Simulation summary

With HSE06, we obtain for the (001) surface of C7H7KO6S in P-1 (ending in 2 O over K, from the bulk band edges) an E_vac − E_VBM of 6.8 eV. With HSE06, we obtain for C_{O} in PdSeO4 (palladium(II) selenate) in C2/c, No. 15 (8f (0.02, 0.23, 0.08)) a (+/0) charge transition level above the VBM of 0.72 eV and a (+/0) charge transition level below the CBM of 2.58 eV. Calculations on BaSr4Au2O8 in I4/mmm, No. 139 with r²SCAN with HSE06 band edges yield a p-type limit of EF − EV of 0.29 eV and an n-type doping limit below the CBM of 0.94 eV. With HSE06, we obtain for K vacancy in α-KHF2 in I4/mcm (remark: further charges may be stable) a (0/-) charge transition level above the VBM of 1.30 eV and a (0/-) charge transition level below the CBM of 8.10 eV. With r2SCAN, we obtain for a neutral Ce vacancy in CePd2Sn2 in P21/m (Ce-rich) a formation enthalpy of 3.9 eV. Calculations on the (11-20) surface of BaBPO5 in P3121 (ending in 2 O over BaP, 2 O and 2 B, from the bulk band edges) with r2SCAN yield an E_vac − E_VBM of 7.0 eV. With r²SCAN+rVV10, we obtain for a neutral Al vacancy in GaAlSb2 in P-4m2 (Al-rich) a formation enthalpy of 2.8 eV. Calculations on Zn_{Se} in ZnSe (zinc monoselenide) with HSE06 yield a full width at half maximum of the emission band at 300 K for hole capture at charge +1 of 0.41 eV. Calculations on H_{i} in defect chalcopyrite zinc gallium telluride (at the allowed chemical potentials that minimize its formation energy) with r²SCAN+rVV10 with HSE06 band edges yield a midgap formation energy of 1.85 eV. Calculations on the Cl_{O}–C_{O} pair in monoclinic gallium sesquioxide with HSE06 (remark: C_O–Cl_O(+5) may not be converged; the host may rearrange around C_O–Cl_O(+5)) yield a metastable (5+/4+) charge transition level above the VBM of 2.01 eV and a metastable (5+/4+) charge transition level below the CBM of 2.18 eV. With r²SCAN+rVV10, we obtain for Ba3SnP3(010) in P21/c, No. 14 (Ba termination above P, from the bulk band edges) an E_vac − E_VBM of 2.6 eV. With r²SCAN+rVV10 with HSE06 band edges, we obtain for F_{Se} in Cu2HgSnTe2Se2 in C2, No. 5 (at the allowed chemical potentials that minimize its formation energy) a midgap formation energy of 1.37 eV. Calculations on ZnInAlO4(110) in Cmcm, No. 63 (ZnAl termination above O, from the bulk band edges) with HSE06 yield an electron affinity χ of 3.8 eV. With r2SCAN, we obtain for the (110) surface of Y3Ga5 in Pnma (ending in half a plane of Ga over Y, Y, YGa, Ga, Ga, 2 Ga, Ga, Ga, YGa, Y, Y, 2 Ga and Y) a surface energy per unit area of 1.3 J m⁻². With HSE06, we obtain for the Cu_{i}–Al_{Si} pair in α-quartz silicon(IV) oxide in P3221, No. 154 a pair binding energy (positive = bound) for p-type limit, EF = Ev of 1.22 eV, a pair binding energy (positive = bound) for EF = Ev + Eg/2 of 1.46 eV and a pair binding energy (positive = bound) for neutral defects of 6.61 eV. With r2SCAN, we obtain for ordered In0.5Al0.5N(110) in Pna21, No. 33 (In termination above N, from the bulk band edges) an E_vac − E_VBM of 5.7 eV. With HSE06, we obtain for the H_{i}–V_{C} pair in 4H-carborundum a net spin moment at charge +3 of 0 Bohr magnetons, a net spin moment at charge +1 of 0 Bohr magnetons, a net spin moment at charge 0 of 1 Bohr magnetons and a net spin moment at charge -1 of 0 Bohr magnetons. Calculations on V_{Sr}^{×} in SrSiO3 (strontium metasilicate) in P-1, No. 2 (Wyckoff position 2i (0.41, 0.77, 0.35), Sr-rich limit) with r2SCAN yield a formation enthalpy of 10.6 eV. Calculations on N_{O} in Mg2ZnO3 in Cmc21, No. 36 (4a site (0, 0.33, 0.89), most favorable growth conditions for the defect) with r²SCAN with HSE06 band edges yield a midgap formation energy of 3.01 eV. Calculations on the (100) surface of antiperovskite Mn3AgN in Pm-3m (ending in MnAg over Mn2N) with r2SCAN yield a workfunction of 4.2 eV. Calculations on the (001) surface of MAB phase Mn2AlB2 in Cmmm (ending in half a plane of AlB2 over 2 Mn) with r2SCAN yield a workfunction of 4.7 eV. Calculations on the V_{O}–Zr_{Y} pair in cubic yttrium sesquioxide with HSE06 yield a (0/-) charge transition level above the VBM of 5.29 eV, a (0/-) charge transition level below the CBM of 0.37 eV, a (-/2-) charge transition level above the VBM of 5.58 eV and a (-/2-) charge transition level below the CBM of 0.08 eV. Calculations on H_{i} in Te4O9 in R-3, No. 148 with r²SCAN+rVV10 with HSE06 band edges (remark: further charges may be stable) yield a (+/-) charge transition level above the VBM of 2.57 eV and a (+/-) charge transition level below the CBM of 1.00 eV. Calculations on skutterudite Rh2Ge3Se3(11-20) (Se termination above Ge2Se2, from the bulk band edges) with r2SCAN yield an electron affinity χ of 4.2 eV.